Computed values

RaB6 (Pm-3m, no. 221), (111) facet / r²SCAN+rVV10 / work function 3.64 eV
Ti5PtB8 (Pmmm, no. 47) / DFT-r2SCAN / density 6.49 g/cm³ / energy above competing phases 27 meV/atom / cohesive energy 6.69 eV/atom / states at Fermi level 0.23 per eV per atom
Ni5Ir2Al5GeSi2 (R3m, no. 160) / DFT-r2SCAN / volume 12.7 Å³/atom
Cs12HfSiTe2F16 (Cmmm, no. 65) / G₀W₀@r²SCAN / calculated band gap by G0W0 4.83 eV